First-principles data

Calculations on periclase (MgO) (+0.75% [111] uniaxial strain) with rSCAN yield an energy relative to the unstrained cell of 0.591 meV/atom and a uniaxial stress, positive in tension of 2.664 GPa.
Calculations on TiTa4Mo (C2/m) (-0.75% uniaxial strain along [100]) with PET-OMat-S (machine-learned potential) yield an energy relative to the unstrained cell of 0.454 meV/atom and a uniaxial stress, positive in tension of -1.093 GPa.
Calculations on GaAl3As3Sb (Cm) (-0.5% biaxial strain in the (100) plane) with WC yield an energy relative to the unstrained cell of 0.564 meV/atom and a mean in-plane stress, positive in tension of -0.747 GPa.
With r²SCAN+rVV10, we obtain for SnSb2Te4 (R-3m) (+2.4% biaxial strain in the (0001) plane) an energy relative to the unstrained cell of 8.294 meV/atom and a mean in-plane stress, positive in tension of 1.649 GPa.
Calculations on rock-salt SrSe ((001) biaxial strain, ε = -2.4%) with PBEsol yield an energy relative to the unstrained cell of 14.14 meV/atom and a mean in-plane stress, positive in tension of -3.321 GPa.
Calculations on K2NiF4-type Ca₂SiO₄ ((100) biaxial strain, ε = +1%) with rigid-ion Morse (force field) yield an energy relative to the unstrained cell of 1.551 meV/atom and a mean in-plane stress, positive in tension of 2.236 GPa.
With PET-OMat-S (machine-learned potential), we obtain for NaYO2 (P63/mmc) (+2% uniaxial strain along [11-20]) an energy relative to the unstrained cell of 3.231 meV/atom and a uniaxial stress, positive in tension of 3.587 GPa.
Calculations on Si₂GeSn (P3m1, trigonal) ((101̄0)-plane biaxial strain: -3%, cell clamped out of plane) with PET-OMat-S (machine-learned potential) yield an energy relative to the unstrained cell of 22.72 meV/atom and a mean in-plane stress, positive in tension of -5.194 GPa.
Calculations on AgY₂Cd (P4/mmm, tetragonal) ((001) biaxial strain, ε = +2.4%) with optB86b-vdW (remark: doubtful) yield an energy relative to the unstrained cell of 7.392 meV/atom.
With PET-OMAD-S (machine-learned potential), we obtain for Ni₂ZrSi₂ (I4/mmm, tetragonal) (-0.75% [001] uniaxial strain) an energy relative to the unstrained cell of 0.299 meV/atom and a uniaxial stress, positive in tension of -0.956 GPa.
Calculations on Zn₂HgCdS₄ (R3m, rhombohedral) (-1.5% [112̄0] uniaxial strain) with r²SCAN+D3(BJ) yield an energy relative to the unstrained cell of 0.963 meV/atom and a uniaxial stress, positive in tension of -0.933 GPa.
Calculations on NbP₂ (C2/m, monoclinic) ((001) biaxial strain, ε = +1%) with HSE06 yield an energy relative to the unstrained cell of 3.575 meV/atom and a mean in-plane stress, positive in tension of 3.695 GPa.
With Stillinger-Weber (force field), we obtain for wurtzite ZnTe (P6₃mc, hexagonal) (+1.5% [112̄0] uniaxial strain, lateral dimensions fixed) an energy relative to the unstrained cell of 1.602 meV/atom and a uniaxial stress, positive in tension of 1.226 GPa.
Calculations on γ-Ge3N4 (Fd-3m) (+2% uniaxial strain along [001], other dimensions held) with HSE06 (remark: doubtful: two programs disagree under PBEsol) yield an energy relative to the unstrained cell of 4.951 meV/atom.
With MACE-MPA-0 (machine-learned potential), we obtain for Sr₂P₂O₇ (C2/m, monoclinic) ([001]–[010] shear strain: +3.38%) an energy relative to the unstrained cell of 1.824 meV/atom and a shear stress of 1.136 GPa.
With r2SCAN, we obtain for YNaSeTe (I2₁2₁2₁, orthorhombic) ((001) biaxial strain, ε = -1.6%) an energy relative to the unstrained cell of 1.775 meV/atom and a mean in-plane stress, positive in tension of -0.399 GPa.
With LDA, we obtain for CdZn3S4 (Amm2) (+0.8% biaxial strain in the (001) plane) an energy relative to the unstrained cell of 0.557 meV/atom and a mean in-plane stress, positive in tension of 0.646 GPa.
With PET-OMAD-S (machine-learned potential), we obtain for BiScS₃ (R3c, rhombohedral) (+1.6% [11̄00] uniaxial strain, lateral dimensions fixed) an energy relative to the unstrained cell of 1.684 meV/atom and a uniaxial stress, positive in tension of 1.462 GPa.
Calculations on SnCd₂SiP₄ (I4̄, tetragonal) ((110) biaxial strain, ε = -2.4%) with r2SCAN yield an energy relative to the unstrained cell of 11.60 meV/atom and a mean in-plane stress, positive in tension of -3.346 GPa.
Calculations on SnMoO₄ (P2₁3, cubic) ((001) biaxial strain, ε = +3%) with r²SCAN+SOC yield an energy relative to the unstrained cell of 3.476 meV/atom and a mean in-plane stress, positive in tension of 0.978 GPa.
Calculations on Al₂Ga₂InAs₅ (I4̄m2, tetragonal) (+3% [110] uniaxial strain, lateral dimensions fixed) with r2SCAN yield an energy relative to the unstrained cell of 7.129 meV/atom and a uniaxial stress, positive in tension of 3.151 GPa.
Calculations on La₄N₂S₃ (C2/c, monoclinic) (+3% [010] uniaxial strain, lateral dimensions fixed) with PET-MAD-S 1.6 (machine-learned potential) yield an energy relative to the unstrained cell of 8.160 meV/atom and a uniaxial stress, positive in tension of 3.487 GPa.
With MACE-MPA-0 (machine-learned potential), we obtain for FeB (Cmcm, orthorhombic) ((001) biaxial strain, ε = +2.4%) an energy relative to the unstrained cell of 9.810 meV/atom and a mean in-plane stress, positive in tension of 8.479 GPa.
With r2SCAN, we obtain for ZnMgSSe (R3m, rhombohedral) ((101̄0) biaxial strain, ε = +1.5%) an energy relative to the unstrained cell of 3.258 meV/atom and a mean in-plane stress, positive in tension of 1.516 GPa.
With r2SCAN, we obtain for wurtzite-derived Mg₂SbN₃ (Cmc2₁, orthorhombic) (-1.6% [001] uniaxial strain) an energy relative to the unstrained cell of 1.697 meV/atom and a uniaxial stress, positive in tension of -2.335 GPa.
Calculations on Be₃CdS₃Se (Pmm2, orthorhombic) (+3% [100] uniaxial strain) with TM yield an energy relative to the unstrained cell of 5.253 meV/atom and a uniaxial stress, positive in tension of 3.284 GPa.
Calculations on antifluorite Li₂O ([001]–[110] shear strain: +2.25%) with r2SCAN yield an energy relative to the unstrained cell of 0.801 meV/atom and a shear stress of 1.430 GPa.
Calculations on SnC (P3m1, trigonal) ((0001) biaxial strain, ε = +0.8%) with MACE-MPA-0 (machine-learned potential) yield an energy relative to the unstrained cell of 1.587 meV/atom and a mean in-plane stress, positive in tension of 1.910 GPa.
With PBEsol, we obtain for Mg₅S₄Te (I4̄m2, tetragonal) ((001) biaxial strain, ε = +2.25%) an energy relative to the unstrained cell of 2.675 meV/atom and a mean in-plane stress, positive in tension of 0.747 GPa.
With r2SCAN, we obtain for CuAuRb₂Se₂ (C2/m, monoclinic) (+2% [100] uniaxial strain) an energy relative to the unstrained cell of 1.172 meV/atom and a uniaxial stress, positive in tension of 0.540 GPa.
Calculations on Al₄CdAs₄S (R3m, rhombohedral) ((101̄0) biaxial strain, ε = -0.5%) with r2SCAN yield an energy relative to the unstrained cell of 0.524 meV/atom and a mean in-plane stress, positive in tension of -0.727 GPa.
With GFN1-xTB (tight binding), we obtain for 8H-SiC (+1.5% [0001] uniaxial strain) an energy relative to the unstrained cell of 3.265 meV/atom and a uniaxial stress, positive in tension of 6.150 GPa.